{"formula": "Sb-for-Ta substitution in amorphous Ta39Al14N47", "case": "mean over sites", "xc": "PBEsol on r2SCAN geometries", "remark": "not checked against measurements; a learned potential made the glass; some hops don't start from their lowest state; sites were chosen for an easy hop of the host's atom", "hopping barrier to a neighbouring vacant Ta site [eV]": 0.97}
{"formula": "a-InGaZnO4 with 6.9 surface OH sites per nm²", "case": "band of the rock of CH3 bonded to C (mixed with the C-C stretch of CH3 bonded to C; the lower in wavenumber of 2 such; one mode per cell) at the reacting site before the step O-SiH2(NEt2)* + H2O → O-SiH2(OH)* + HNEt2 (earlier: SiH2(NEt2)2 binds at O-H and loses NEt2 as HNEt2), 1.2 nm² cell", "xc": "DFT (PBEsol)", "remark": "such values missed their lab check in r2SCAN+rVV10; one small patch, and a learned potential made the glass", "ν̃_harm [cm-1]": 1063}
{"formula": "H_i in a-Sn-Zn-O (Sn:Zn = 1:1)", "case": "charge +1, as a hydroxyl whose O is bonded to Sn at 2.10 Å, Sn at 2.11 Å, with the next O 2.09 Å from H", "xc": "r2SCAN meta-GGA", "remark": "a learned potential made the glass; this method's wavenumbers just missed their lab check", "harmonic O–H bond-stretching wavenumber [cm-1]": 3553, "bond length d(O-H) [angstrom]": 0.976, "Bader charge on H [e]": 0.64}
{"formula": "ordered In0.25Al0.75As", "sg": "P-43m, cubic", "case": "interstitial K atom (K_i), an ordered alloy", "xc": "r2SCAN meta-GGA", "Bader charge of the K atom in charge state +1 [e]": 0.60}
{"formula": "cassiterite (tin dioxide)", "case": "Be atom occupying a Sn lattice site (BeSn), charge -2, Be relaxed off the site, no free-carrier scattering, averaged over directions", "xc": "HSE06 (partly with r2SCAN force constants) + T-matrix and Boltzmann transport", "remark": "the same calculation in r2SCAN missed its lab check on dopants that give free carriers; the defect's scattering is probably a little low", "phonon thermal conductivity at 300 K and a defect density of 1 × 10¹⁷ cm⁻³ [W/(m K)]": 47.7, "lattice thermal conductivity κL (300 K, 1e18 defects/cm³) [W/(m K)]": 47.3, "kL (300 K, defect conc. 1e19 cm⁻³) [W/(m K)]": 43.7, "κph (T = 300 K, N_def = 1 × 10²⁰ cm⁻³) [W/(m K)]": 28.4, "κ_lat(300 K) at a defect concentration of 1×10²¹ cm⁻³ [W/(m K)]": 11.3}
{"formula": "Ga_Cd-doped wurtzite CdSe (P63mc, 6.25% of Cd sites, 1.1×10²¹ cm⁻³)", "case": "periodic array of neutral dopants, at the undoped r2SCAN+rVV10 lattice, no spin-orbit coupling", "xc": "HSE06 on r2SCAN geometries", "remark": "this method missed its lab check", "calculated electron-induced band gap change in the pristine host (jellium model, equal carrier density) [eV]": -0.128, "blue shift of the absorption edge of the undoped host at the same electron concentration in jellium [eV]": 1.534, "electron optical effective mass (undoped host, same electron concentration, jellium background) [m_e]": 0.433, "Drude plasma frequency of the pristine host with the same electron concentration and a uniform compensating background [eV]": 1.87}
{"formula": "m-hafnium oxide", "case": "Be atom occupying a Hf lattice site (BeHf), charge -1, spin 1/2, about C1 symmetry, nucleus: Hf with 7 O at 2.02 to 2.25 Å, 4.23 Å from the atom with the most spin", "xc": "DD-PBE0 on HSE06 geometries", "remark": "this charge is never the stable one", "N↑ − N↓ in the atom's Voronoi cell [electrons]": 0.009}
{"formula": "PtAl2", "sg": "Fm-3m", "case": "Ag on Al's site", "xc": "r2SCAN meta-GGA", "remark": "not checked against measurements", "dissolution energy of Ag with elemental bulk Ag and Al as reference states [eV]": 1.74}
{"formula": "outward migration of atomic fluorine at the scandium-terminated (010) surface of ScSi", "case": "axes c < a < b, 1.7 F atoms/nm², from its most stable site up to 2.15 Å deep to that on the surface", "xc": "r2SCAN+rVV10 on rescaled rev-vdW-DF2 geometries", "remark": "not checked against measurements; run without spin, though it may be magnetic; metastable, as a structure with a displaced host atom lies lower; a lower minimum on the inner side makes the barrier from there higher; the saddle leads to a state with a displaced host atom", "overall classical barrier height (ZPE excluded) [eV]": 0.27}
{"formula": "amorphous indium-gallium oxide (2:1 In:Ga)", "case": "metal with a share of the trapped electrons at an O vacancy holding one H (charge -1; with two electrons trapped on metals)", "xc": "r2SCAN ΔSCF", "remark": "not checked against measurements; a learned potential made the glass; without the cell's charged background, about 0.2 eV higher per unit of positive charge; most sites may ionize in a larger cell; some sites aren't minima in HSE06; some sites include a lasting rearrangement of the glass; most sites are probably less stable than at charge +1", "Ga 2p ⟨ΔEb⟩ over 16 Ga sites (zero at the mean Ga binding energy of the film without defects) [eV]": -0.56, "Ga 2p BE shift vs. the defect-free film's Ga mean (lowest of 16 Ga sites) [eV]": -0.91, "Ga 2p BE shift vs. the defect-free film's Ga mean (highest of 16 sites occupied by Ga) [eV]": -0.30, "avg. ΔBE(Ga 2p) (11 sites bonded to 3 O, vs. mean Ga BE of the defect-free film) [eV]": -0.54, "avg. ΔBE(Ga 2p) (4 sites bonded to 4 O, vs. mean Ga BE of the defect-free film) [eV]": -0.59, "In 3d ⟨ΔEb⟩ over 26 In sites (zero at the mean In binding energy of the film without defects) [eV]": -0.41}
{"formula": "bare β-Ga2O3(010) slab", "case": "etch step *Ga + *OH + HCl(g) → *Ga-Cl + H2O(g) (HCl turning OH into H2O; once the site has reacted with 1 HCl), 1.37 nm² cell", "xc": "transition-state theory on rev-vdW-DF2//r2SCAN+rVV10", "remark": "not checked against measurements; a barrierless path may exist; the products lie above the transition state; the surface is metastable, as it has a lower form", "log₁₀ of the barrier-crossing rate (s⁻¹ per free site) from the gas phase at 25 °C and 1 Torr": 4.2, "log₁₀ of the barrier-crossing rate (s⁻¹ per free site) from the gas phase at 250 °C and 1 Torr": 3.5, "log₁₀ of the barrier-crossing rate (s⁻¹ per free site) from the gas phase at 600 °C and 1 Torr": 3.2, "log base 10 of the per-second reaction rate constant of the adsorbed species at 25 °C": 9.4, "log base 10 of the per-second reaction rate constant of the adsorbed species at 250 °C": 10.2, "log base 10 of the per-second reaction rate constant of the adsorbed species at 600 °C": 10.6}
{"formula": "silicon carbide", "sg": "F-43m, cubic", "case": "Si_C at the C core of the Lomer edge dislocation, Burgers vector 1/2⟨110⟩, line along ⟨110⟩, glide plane (001), core structure: 5/7 ring, one defect per 12.3 Å of line", "xc": "HSE06 on r2SCAN geometries", "remark": "not checked against measurements; the crystal between the cell's cores is strongly sheared", "most stable charge state at the dislocation core with the Fermi level at mid-gap [e]": 0.00, "stable q (bulk site, EF − EV = Eg/2) [e]": 0.00, "ε(+1/0) − E_VBM,bulk at the core [eV]": 0.49, "charge transition level ε(+1/0) in the bulk, relative to the VBM [eV]": 0.32}
{"formula": "gas-phase dissociative ionization e⁻ + BMe2(dmae) → BMe(dmae) + CH3⁺ + 2 e⁻", "case": "dmae: 2-dimethylaminoethoxo", "xc": "ωB97M-V//ωB97X-D3(BJ)", "remark": "not checked against measurements", "thermochemical reaction threshold ΔE(0 K) [eV]": 13.94}
{"formula": "Hf0.5Zr0.5O2 (Pca2₁) doped with Ti at 12.5% of the cation sublattice", "case": "(001) film at -2% biaxial strain, one quasi-random Hf14Zr14Ti4O64 cell, uniform polarization reversal with the polar and spacer layers swapping roles", "xc": "DFT-LDA", "remark": "not checked against measurements", "ferroelectric switching barrier [meV per formula unit]": 64.6, "relative energy of the reversed state (initial state = 0, dopants not redistributed) [meV per formula unit]": 0.8, "ferroelectric polarization Ps along c, half of the total reversal 2P_s [μC/cm²]": 65.0}
{"formula": "gaseous Si(OMe)3(Me-amd)", "case": "name: (N,N'-dimethylacetamidinato)trimethoxysilane", "xc": "r2SCAN-D4//ωB97X-D3(BJ)", "remark": "not checked against measurements; the ion is at best metastable", "vertical detachment energy (VDE) of the anion [eV]": 1.02}
{"formula": "Rh at the bcc Mo Σ3(110) twist grain boundary", "case": "one solute atom per 0.84 nm²", "xc": "DFT (PBEsol)", "remark": "only its sign in r2SCAN was checked against measurements", "solute-induced change in the work of separation per solute atom in the Rice-Wang model, solute staying where cleavage leaves it (negative = embrittling) [eV]": -0.38}
{"formula": "W", "sg": "Im-3m", "case": "ordered alloy with S on 1 of 16 W sites, neutral W15S cell of symmetry P4mm", "xc": "DFT (PBEsol)", "mean a-axis lattice parameter in terms of the host cell [angstrom]": 3.149, "mean lattice constant b of the host's cell [angstrom]": 3.148, "average c-axis length normalized to the host unit cell [angstrom]": 3.148}
{"formula": "aluminum nitride", "case": "Ga atom occupying an Al lattice site next to a Li atom occupying an Al lattice site (GaAl–LiAl), charge 0, spin 1, about Cs symmetry, nucleus: Li with 4 N at 1.90 to 2.27 Å, part of the defect, 2.21 Å from the atom with the most spin", "xc": "HSE06 hybrid DFT", "smallest-magnitude principal value of the ⁷Li hyperfine tensor [MHz]": -5.84, "⁷Li A-tensor eigenvalue with the second-largest absolute value [MHz]": -6.95, "largest-magnitude principal component of the ⁷Li HFC tensor [MHz]": -10.9}
{"formula": "gas-phase protolysis YCp3 + HI → YCp2I + CpH", "xc": "ωB97M-V//ωB97X-D3(BJ)", "Eckart κ(T) for the highest transition state at T = 100 °C": 1.1, "Eckart κ(T) for the highest transition state at T = 200 °C": 1, "Eckart κ(T) for the highest transition state at T = 300 °C": 1, "Eckart κ(T) for the highest transition state at T = 400 °C": 1}
{"formula": "an antiparallel bilayer of MgCl2 on ZrS2 in AbC BaC stacking", "case": "sites lettered from the bottom, anions in capitals, strained to a common lattice", "xc": "optB86b-vdW", "remark": "not checked against measurements", "valence band maximum with respect to the top-surface vacuum level [eV]": -6.460, "conduction band edge Ec relative to the vacuum level on the upper side [eV]": -5.387}
{"formula": "ordered In0.5Ga0.5As", "case": "PKA on the In sublattice, CuAu-ordered zinc blende structure, bonded to 4 As, 144-atom cell at 0 K, kicked along [1 0.68 -0.52], 62° from pointing at a bonded neighbour, on a line that passes 1.3 Å from the As atom 4.7 Å ahead, one trajectory after a recoil of 10.9 eV", "xc": "r2SCAN molecular dynamics", "PKA displacement at t = 7.84 fs [angstrom]": 0.33, "PKA displacement at t = 10.51 fs [angstrom]": 0.45, "PKA displacement at t = 15.95 fs [angstrom]": 0.67, "PKA displacement at t = 24.42 fs [angstrom]": 1.00, "PKA displacement at t = 33.28 fs [angstrom]": 1.34, "PKA displacement at t = 49.07 fs [angstrom]": 1.89}
{"formula": "short-circuited TiN(111)/Al0.67Sc0.33N(0001)/TiN(111) capacitor with a wurtzite film and Ti-terminated electrodes", "case": "8 cation planes thick, ordered alloy with zigzag chains of the rarer cation, rock-salt TiN strained to fit the film, abrupt single-domain model, with 1/3 H added for each outermost cation at its top interface, polarized away from the top interface", "xc": "TASK on r2SCAN+rVV10 geometries", "remark": "not checked against measurements; the electrode is strained by up to 5.6%", "out-of-plane electric field in the film (negative when opposite to the polarization) [MV/cm]": 6.4}
{"formula": "(0001)-oriented hexagonal La2O3 with a hydroxylated surface carrying 10.0 OH sites per nm²", "case": "surface O atom (bonded to 2 La, and to C of the adsorbate; accepting an H bond from O; level with the adsorbate-free surface's top heavy atom) beside intact adsorbed hexafluoroacetylacetone (enol), coverage 0.83 per nm²", "xc": "HSE06 ΔSCF on r2SCAN+rVV10 geometries", "remark": "its lab check passed, but had no case like this; one of several forms of this termination; the surface is metastable, as it has a lower form; the substrate's O line converged slowly; a bond of the surface opens; a little less sure, as it converged slowly", "O 1s binding energy shift relative to the substrate peak [eV]": 2.51}
{"formula": "isolated Fe adatom at a close-packed step edge of Ta(110)", "xc": "DFT (PBEsol)", "d(Ta)_min at the bottom of the step [angstrom]": 2.32, "qB at the foot of the step [e]": -0.60, "absolute value of the Hirshfeld magnetic moment at the step's foot [μ_B]": 1.40}
{"formula": "reaction Ni(CH2CHCH2)2* → Ni(CH2CHCH2)* + CH2CHCH2* on Ni-terminated δ-Ni2Si(100) (axes b < a < c) precovered with 22.9 Ni per nm²", "case": "1.05 nm² cell", "xc": "harmonic transition-state theory on rev-vdW-DF2", "remark": "this method missed its lab check on clean surfaces' barriers; no saddle, as the path falls straight to the products; may be too fast, as any rise to the separated fragments isn't counted", "log10 γ at 300 °C, γ = reaction probability per gas-surface collision": 0.0}
{"formula": "a-InGaZnO (In:Ga:Zn = 2:1:2)", "case": "O atom (bonded to 3 In and 1 Zn; 3.07 Å from the defect) at interstitial H (charge -1; as a hydroxyl; nearest metals In at 2.6 Å, Zn at 2.6 Å, Zn at 2.6 Å, In at 2.7 Å and In at 2.8 Å)", "xc": "HSE06 on r2SCAN geometries", "remark": "such values missed their lab check; a learned potential made the glass; it may ionize in a larger cell; metals trap two of the electrons, and in HSE06 such forms are almost never as stable as charge +1", "¹⁷O QCC (C_Q) [MHz]": -2.77}
{"formula": "dissociation of adsorbed CH2CHN(CH2)CH2 into adsorbed CH2CHNCH2 and CH2 on the Al-terminated Ni2Al3(10-11) surface", "xc": "harmonic transition-state theory on r2SCAN+rVV10//rev-vdW-DF2", "remark": "the same calculation in rev-vdW-DF2 missed its lab check on barriers", "log10 kf(200 °C) in s⁻¹": -3.7, "log10 kf(300 °C) in s⁻¹": -0.6, "log10 kf(400 °C) in s⁻¹": 1.6, "log10 kb (s⁻¹ per site, unit coverages) at 300 °C": -10.3}
{"formula": "amorphous indium-zinc oxide (2:1 In:Zn)", "case": "In atom (bonded to 6 O; 3.86 Å from the defect) at interstitial H (charge -1; as a hydroxyl; nearest metals In at 2.4 Å, In at 2.5 Å, In at 2.6 Å, Zn at 2.6 Å and In at 2.9 Å)", "xc": "LAK on r2SCAN geometries", "remark": "such values missed their lab check, which had only other elements; a learned potential made the glass; the structure isn't a minimum in HSE06; it may ionize in a larger cell; metals trap two of the electrons, and in HSE06 such forms are almost never as stable as charge +1; includes a lasting rearrangement of the glass", "C_Q (e²qQ/h) of ¹¹⁵In [MHz]": -274}
{"formula": "ScAl", "sg": "Pm-3m, cubic", "case": "vacancy-mediated migration of Cu, on Sc's site, paired with a vacancy of Sc, rich limits set by the pure elements or spontaneous vacancies, ignoring other compounds", "xc": "r2SCAN meta-GGA", "remark": "this method missed its lab check; the whole cell distorts, so it may depend on the cell's size; may not be converged with the cell's size; an upper bound; diffusion in real samples may be far faster", "activation energy for diffusion including vacancy formation in the scandium-rich limit [eV]": 2.86, "activation energy for diffusion including vacancy formation in the aluminum-rich limit [eV]": 1.87}
{"formula": "low-cristobalite SiO2(101) carrying 4.9 single (Q³) SiOH groups per 100 Å²", "case": "reaction Ta-O-H* + LaCp3 → Ta-O-La(C5H5)2* + CpH (next cycle's ligand exchange; following O-H* + TaCl5 → O-TaCl4* + HCl and then O-TaCl4* + H2O → O-TaCl3(OH)* + HCl and then O-TaCl3(OH)* + H2O → O-TaCl2(OH)2* + HCl and then O-TaCl2(OH)2* + H2O → O-TaCl(OH)3* + HCl and then O-TaCl(OH)3* + H2O → O-Ta(OH)4* + HCl; the grafted Ta is bonded to one O and one OH of the surface), 1.63 nm² cell", "xc": "RPBE//r2SCAN+rVV10", "remark": "r2SCAN+rVV10 missed its lab check on barriers", "activation energy from the adsorbed state [eV]": 0.48, "TS energy relative to isolated reactants [eV]": 0.54, "reverse barrier from the adsorbed products [eV]": 0.58, "overall activation energy (maximum energy increase from any state to any later state, including desorption) [eV]": 0.54}
{"formula": "the reaction Ru(hfac)2(CO)2* → Ru(hfac)2(CO)* + CO* on Ru(0001) precovered with 13.2 Al per nm²", "case": "1.59 nm² cell, hfac: hexafluoroacetylacetonate", "xc": "harmonic transition-state theory on rev-vdW-DF2", "remark": "this method missed its lab check on clean surfaces' barriers; the surface itself rearranges; the search may have missed a lower arrangement of the layer; may be too fast, as any rise to the separated fragments isn't counted", "log10 γ at 300 °C, γ = reaction probability per gas-surface collision": 0.0}
{"formula": "reaction Ir(C2H4)2(Cp)* → Ir(cyclo[CCHCHCHCH])(C2H4)2* + H* on Ir(211) precovered with 7.7 O per nm²", "case": "1.82 nm² cell", "xc": "harmonic transition-state theory on RPBE//rev-vdW-DF2", "remark": "may be too fast, as any rise to the separated fragments isn't counted", "log10 kf(200 °C) in s⁻¹": -0.5, "log10 kf(300 °C) in s⁻¹": 1.7, "log10 kf(400 °C) in s⁻¹": 3.4}